| Compound | Symmetry | Method | Result |
|---|---|---|---|
| LuRh | Pm-3m, cubic | r2SCAN meta-GGA | Drude plasma frequency 4.98 eV; r.m.s. Fermi speed 7.30 ×10⁵ m/s; interconnect figure of merit ρλ 15.0 ×10⁻¹⁶ Ω m² |
| Ti3RhIr2 | Cmmm | r2SCAN meta-GGA | real part of the dielectric function at 633 nm 11; Im(ε) at 633 nm 27 |
| MgCr3(SO4)6 | P1 | r2SCAN+U | Curie point Tc 61 K; magnetic ordering temperature in the mean-field approximation 107 K; paramagnetic Curie–Weiss temperature 81 K; bandwidth of spin-wave excitations 50 meV; magnon stiffness constant D 63 meV Å²; micromagnetic exchange constant 0.46 pJ/m |
| Ag2Ga2Sn | C2/m, monoclinic | r2SCAN meta-GGA | modulus of rigidity 15.9 GPa; E-modulus 44.2 GPa; ν 0.39; D_calc 8.07 g/cm3; hydrostatic bulk modulus 62.1 GPa; universal anisotropy index A^U 1.1 |
| CaAsO2Cl | P2_1/m, monoclinic | r2SCAN meta-GGA | E_hull 33 meV atom⁻¹; cohesive energy (E_coh) 4.56 eV/atom; D_calc 3.38 g/cm3 |
| TiO2 | Pnma | r2SCAN meta-GGA | average QTAIM charge of Ti 2.33 e; average QTAIM charge of O -1.16 e |
| Ba2Au3Zn4In | P-4m2, tetragonal | r2SCAN meta-GGA | bare conduction-electron plasma energy Ep 4.10 eV; smallest eigenvalue of the unscreened plasma frequency tensor 2.88 eV; energy of the lowest plasmon mode 9.19 eV; −ε′/ε″ (633 nm) 0.64; solar absorptivity of the opaque material 33 %; visible transmittance T_vis at a film thickness of 10 nm 29 % |
| SrIr4B4 | P4_2/n, tetragonal | r2SCAN meta-GGA | CIE 1976 lightness 74; color coordinate a* -1; b* 2; C* value in CIELAB color space 2 |
| C5H4N2O4Zn | P2_1/c, monoclinic | r2SCAN+rVV10 | elastic stiffness C46 -3.7 GPa |
| Ba2PdAu2 | C2/m, monoclinic | r2SCAN meta-GGA | Vzz(Pd) 9.35 ×10²¹ V/m²; asymmetry parameter of the electric field gradient at Pd 0.30; magnitude of CQ(Pd) 149 MHz; highest zero-field quadrupole resonance frequency of the Pd nuclei 44.0 MHz |
| Y3NiPd2In3 | P-62m | r2SCAN meta-GGA | Drude plasma frequency 3.71 eV; r.m.s. Fermi speed 3.56 ×10⁵ m/s; interconnect figure of merit ρλ 15.1 ×10⁻¹⁶ Ω m²; minimum plasma energy ħω_p 2.98 eV; highest plasma frequency ωp in any direction 4.86 eV; electrical resistivity times electron mean free path (ρ·λ) for transport along the best axis 9.97 ×10⁻¹⁶ Ω m² |
| BaMn2O3 | Immm, orthorhombic | r2SCAN+U | average QTAIM charge of Ba 1.51 e; average QTAIM charge of Mn 1.43 e; average QTAIM charge of O -1.46 e |